Computed values

Ag2VNbO6 in Fm-3m / WC (remark: doubtful: it includes the strain energy of another functional's geometry) / formation energy -1.65 eV atom⁻¹
WVS4 in P-6m2, #187 / SCAN (remark: doubtful: it includes the strain energy of another functional's geometry) / formation energy -0.95 eV atom⁻¹
SiGeO4 in Cmmm, #65 / DFT (PBEsol) / formation energy -2.28 eV atom⁻¹
Sn2AuNi3 in P-3m1, #164 / DFT (r2SCAN) (remark: doubtful: it includes the strain energy of another functional's geometry) / formation energy -0.07 eV atom⁻¹
In2Mn2N3Cl3 in P-6m2 / RPBE (remark: doubtful: it includes the strain energy of another functional's geometry) / formation energy -0.09 eV atom⁻¹
NiCo2Si6 in Immm, #71 / DFT (PBE) / formation energy -0.46 eV atom⁻¹
Ag2BaMgP2O8 in P-3m1 / DFT (LDA) (remark: doubtful: it includes the strain energy of another functional's geometry) / formation energy -2.32 eV atom⁻¹
Re3Mo in I4/mmm, #139 / DFT (PBEsol) / formation energy 0.13 eV atom⁻¹
InCu2Ag in F-43m, #216 / DFT (PBE) / formation energy 0.08 eV atom⁻¹
Mg2GeSiO6 in R3, #146 / DFT (LDA) (remark: doubtful: it includes the strain energy of another functional's geometry) / formation energy -2.86 eV atom⁻¹
Sn3SiO8 in Cmmm / rSCAN (remark: doubtful: it includes the strain energy of another functional's geometry) / formation energy -2.05 eV atom⁻¹
Ag5LaBa2O6 in C2/m, #12 / MACE-MPA-0 (machine-learned potential) / formation energy -1.44 eV atom⁻¹
ZrHfO4 in Pc, #7 / DFT (r2SCAN) (remark: doubtful: it includes the strain energy of another functional's geometry) / formation energy -3.84 eV atom⁻¹
SnGe4S5 in I4/mmm, #139 / DFT (PBE) / formation energy -0.23 eV atom⁻¹
Mo2VWS8 in P-6m2 / PBE+D3(BJ) / formation energy -1.00 eV atom⁻¹
AlLaSi2O7 in C2, #5 / revPBE (remark: doubtful: it includes the strain energy of another functional's geometry) / formation energy -2.82 eV atom⁻¹